Simulation summary

We ran MACE-MPA-0 (machine-learned potential) on the (10-11) surface of Ru4Rh [P-3m1] (9.3 Å film) and found that its surface energy per unit area is 2.95 J/m².
We ran PET-OMat-S (machine-learned potential) on the point defect V_Ge^{0} (site 2 of 5) in Si6Ge5Sn [No. 6] (24-atom supercell, referenced to the pure elements) and found that its E_f is 1.76 eV.
We ran PET-OMAD-S (machine-learned potential) on GaAlPSb [Cm] and found that its Debye temperature from elastic wave velocities is 319.1 K.
We ran LDA+SOC on HfVO4 [P2/c] and found that its electronic density of states near the Fermi level (within about 0.4 eV) is 0.368 states/eV per atom, its largest atomic spin magnetic moment is 0.927 Bohr magnetons and its maximum on-site orbital magnetic moment (absolute value) is 0.021 Bohr magnetons.
We ran r2SCAN+SOC on Cu substituting for Nb in Nb4O5 [P42/nmc] (1 in 16) and found that its electronic density of states near the Fermi level (within about 0.4 eV) is 0.310 states/eV per atom.
We ran GGA-PBEsol on the point defect V_Cs^{0} (next to 6 H) in Cs3H2Br [No. 164] (periodic cell with 24 atoms) and found that its total spin magnetic moment of the cell is 0.971 Bohr magnetons and its largest atomic spin magnetic moment is 0.053 Bohr magnetons.
We ran r2SCAN meta-GGA on Cr2Hf2C3 (chromium hafnium carbide) [No. 12] and found that its volume is 11.6 Å³ per atom.
We ran r2SCAN meta-GGA on the point defect Pd_Ni in Ti-Ni compound Ti2Ni [No. 227] (substituted fraction x = 1/8) and found that its cell length a is 11.30 Å, its average nearest-neighbor distance at the 12-coordinate dopant site is 2.756 Å and its ΔV/V (per-atom volumes) is 1.671 %.